Simulation summary

crystal; symmetry; method; net moment [μB/atom]
ordered In0.25Ga0.75N; Pmn2_1, orthorhombic; r²SCAN; 0.00
Ra2BaLaPd4; P2_1/m, monoclinic; r²SCAN; 0.00
Cs2TeF6; Fm-3m, cubic; r2SCAN+rVV10; 0.00
Co3Ni2Pd; C2/m, monoclinic; r²SCAN; 1.24